Calculated properties

Compound; System; Functional; Remark; Result
elementary step NiCl2* → NiCl* + Cl* on the Ni-terminated (100) surface of δ-Ni2Si (axes b < a < c); -; RPBE//rev-vdW-DF2; this method puts whole depositions too far uphill; surface reaction energy ΔE, each adsorbate in its own cell -0.12 eV
AlH(CH3)2(ads) + TiBr4(ads) → AlH(CH3)2Br(ads) + TiBr3(ads) on Al-terminated γ-TiAl(110); -; r2SCAN+rVV10//rev-vdW-DF2; "this method puts whole depositions too far uphill; a bond is so stretched that an adsorbate may be little more than its pieces; the energy of spin polarization is rev-vdW-DF2's; the slab's lower magnetic state isn't used"; surface reaction energy ΔE, each adsorbate in its own cell 0.18 eV
reaction Ta(N(CH3)2)3N* + H* → Ta(N(CH3)2)2N* + HN(CH3)2* on N-terminated ε-TaN(10-11); -; r2SCAN+rVV10//rev-vdW-DF2; this method puts whole depositions too far uphill; surface reaction energy ΔE, each adsorbate in its own cell -0.20 eV
CH3CHO(a) → CH3CO(a) + H(a) on the (110) face of CsCl-prototype RuSi terminated by both Ru and Si; -; rev-vdW-DF2; not checked against measurements; surface reaction energy ΔE, each adsorbate in its own cell -0.16 eV
a-SiOₓ (x = 1.5, Si44O66 model); reaction Si-Si + NH3 → Si-NH2 + H-Si of one molecule with one Si-Si bond, at one 2.34 Å bond picked as typical, with the attacked Si bonded to 2 O and 2 Si, and the leaving Si to 4 Si at angles of 96°, 97° and 104° to the bond; rev-vdW-DF2 on r2SCAN+rVV10 geometries; "the same calculation in r2SCAN+rVV10 missed its lab check on reaction energies; the glass is a bond-switching model"; net reaction energy E_rxn (reference: molecule in vacuum and empty glass matrix, negative values favorable) 0.67 eV
the reaction CH3CCCCH3* → CH3CCCCH2* + H* on Co/Si-terminated CoSi2(110); -; rev-vdW-DF2; not checked against measurements; surface reaction energy ΔE, each adsorbate in its own cell 0.08 eV
the reaction SiCl* + H* → HCl* + Si* on Mo(110); -; r2SCAN+rVV10//rev-vdW-DF2; not checked against measurements; surface reaction energy ΔE, each adsorbate in its own cell 1.78 eV
otherwise clean Al0.5Ga0.5As(110) surface; reaction H* + H* → H2(g) (recombinative desorption) at two bonded surface atoms (Ga-H and As-H), cell cross-section 1.36 nm² parallel to the surface; HSE06-D3(BJ)//r2SCAN+rVV10; "not checked against measurements; one random arrangement of the alloy"; "ΔE to the non-interacting products (reaction energy) 0.20 eV; E_rxn, adsorbed final state, no desorption 0.09 eV; E_des of the gaseous product 0.11 eV"
CH3NH(ads) → CH3N(ads) + H(ads) on the Co(0001) surface; -; r2SCAN+rVV10//rev-vdW-DF2; not checked against measurements; surface reaction energy ΔE, each adsorbate in its own cell -0.46 eV
amorphous HfO2 with 6.7 OH/nm²; "reaction [CH3S]* + Hf(NMe2)4 → NMe2* + [CH3S]Hf(NMe2)3 (Hf(NMe2)4 = tetrakis(dimethylamido)hafnium) at a full inhibitor layer of methanethiol (bound by MeSH + OH* → CH3S* + H2O; 3.3 per nm²), less one molecule per cell,, cell footprint 1.19 nm²"; optB88-vdW//r2SCAN+rVV10; "not checked against measurements; in the adsorbed product the ligand only bridges to the surface; one patch of a glass that a learned potential made"; reaction energy before product desorption, relative to the separated reactants -1.14 eV
amorphous Si2N2O surface terminated with 1.7 NH2, 3.4 OH and 3.4 NH groups per nm²; reaction N-H* + Hf(NEtMe)4 → N-Hf(NEtMe)3* + HNEtMe (Hf(NEtMe)4 = tetrakis(ethylmethylamido)hafnium), cell footprint 1.18 nm²; rev-vdW-DF2//r2SCAN+rVV10; "not checked against measurements; its edge-sharing tetrahedra may be unusually reactive; one patch of a glass that a learned potential made; the gaseous product is hardly bound there; the slab has a lower form"; reaction energy before product desorption, relative to the separated reactants -0.76 eV
otherwise hydrogen-terminated Si(001) 2x1 surface; reaction Cl* + H* → HCl(g) (recombinative desorption) at neighbouring atoms of two dimers in one row (Si-Cl and C-H), cell cross-section 2.36 nm² parallel to the surface; r2SCAN+rVV10; "not checked against measurements; other bonds change too; the surface rearranged as it relaxed"; "ΔE to the non-interacting products (reaction energy) 3.59 eV; E_rxn, adsorbed final state, no desorption 3.33 eV; E_des of the gaseous product 0.26 eV"
a-TiO2; reaction Ti-O + HF → Ti-F + H-O of one molecule with one Ti-O bond, single reaction site picked for a low TS: breaking bond 1.88 Å, first shell of attacked Ti 6 O, first shell of leaving O 3 Ti, angles to the bond at leaving atom 94° and 131°; rev-vdW-DF2 on r2SCAN+rVV10 geometries; "the same calculation in r2SCAN+rVV10 missed its lab check on reaction energies; a learned potential made the glass; other bonds change too; the search is unsure in glasses with a metal; the attacked bond doesn't fully break"; net reaction energy E_rxn (reference: molecule in vacuum and empty glass matrix, negative values favorable) -0.28 eV
bare W(110); "reaction HfCp2Me2 → Hf(C5H5)2Me* + Me* (HfCp2Me2 = bis(cyclopentadienyl)dimethylhafnium) at a full inhibitor layer of butanal (bound by butanal → C4H7O* + ½ H2; 4.0 per nm²), less one molecule per cell,, 1.48 nm² cell"; optB88-vdW//r2SCAN+rVV10; "not checked against measurements; other bonds change too; the inhibitors move aside, over an unknown barrier"; reaction energy before product desorption, relative to the separated reactants -1.68 eV
splitting of adsorbed CH3CC into adsorbed CH2CC and one hydrogen adatom on the silicon-terminated (10-11) plane of hexagonal MoSi2; -; RPBE//rev-vdW-DF2; not checked against measurements; surface reaction energy ΔE, each adsorbate in its own cell 0.66 eV
bare amorphous InGaZnO4 surface; "etch step *Zn + *OH + HBr(g) → *Zn-Br + H2O(g) (HBr turning OH into H2O, with its Br going to Zn; once the site has reacted with 1 HBr), simulation cell with a 1.16 nm² cross-section parallel to the surface"; ωB97M-V//r2SCAN+rVV10; "not checked against measurements; one patch of a glass that a learned potential made"; overall reaction energy, separated reactants to separated products 0.44 eV